Computed values

Task: estimate the HSE06 with spin-orbit coupling where it matters, over all directions result for Bi2 Mg4 O9 (No. 165).
Answer: electron band mass 0.36 m_e

Q: What does r²SCAN+rVV10, without spin-orbit coupling, over all directions give for RaInAlSe4 (P4/nbm)?
A: The electron band mass is 0.33 m_e.

Task: estimate the r²SCAN, without spin-orbit coupling, over all directions result for Au2 O3 Sn1 (No. 19).
Answer: electron band mass 1.08 m_e

Task: estimate the r²SCAN, without spin-orbit coupling, over all directions result for B1 Li1 O3 Zn1 (No. 9).
Answer: electron band mass 0.55 m_e